According to PBEsol, the band of the bend of OH bonded to Si (the lower in wavenumber of 2 such; one mode per cell) at the reacting site before the step O-H* + Si(nPr)(OMe)3 → O-Si(nPr)(OMe)2* + MeOH on α-cristobalite SiO2(101) with 4.9 single silanols per nm² (1.6 nm² cell) (remark: not checked against measurements; rough, from few k-points) has a total in-plane IR intensity per cell (both components added) of 73 km/mol.
According to rev-vdW-DF2, the band of the rock of CH3 bonded to Si (mixed with the wag of SiH2 bonded to C and Ge; 2 modes per cell) at the reacting site after the step SiH3CH3(g) → SiH2CH3* + H* (at the two atoms of one dimer (bare Si and bare Ge)) on clean Si(001)-2×1 (2.4 nm² cell) (remark: not checked against measurements; the product may have lower forms) has a per-cell infrared absorption intensity for light polarized normal to the surface of 99 km/mol.